DFT results

At the PBEsol level, RhCo4Ga5 in P4/mmm shows a B0 of 202 GPa.